Within HSE06, orthorhombic In2CuSb (space group No. 38) (remark: doubtful: it includes the strain energy of another functional's geometry) is found to have a heat of formation of 0.04 eV atom⁻¹.
Within LDA, Y2CrMoCSi2 (space group Cm) (remark: doubtful: it includes the strain energy of another functional's geometry) is found to have a heat of formation of -0.62 eV atom⁻¹.
tetragonal IrAl8 (space group No. 139) was studied in GAM, where its heat of formation equals -0.18 eV atom⁻¹.
Within PBEsol, orthorhombic ordered In0.875Ga0.125P0.25As0.75 (space group No. 25) is found to have a heat of formation of -0.20 eV atom⁻¹.
monoclinic Rh3AgCu4 (space group No. 8) was studied in SevenNet-0 (machine-learned potential), where its heat of formation equals 0.11 eV atom⁻¹.
Within MS0, CaAu2SiSe4 (space group I222) is found to have a heat of formation of -0.67 eV atom⁻¹.
hexagonal U2NiHgSn2 (space group No. 187) was studied in HSE06 (remark: doubtful: it includes the strain energy of another functional's geometry), where its heat of formation equals -0.25 eV atom⁻¹.
CsK5Sb2 (space group P3m1) was studied in rev-vdW-DF2 (remark: doubtful: it includes the strain energy of another functional's geometry), where its heat of formation equals -0.45 eV atom⁻¹.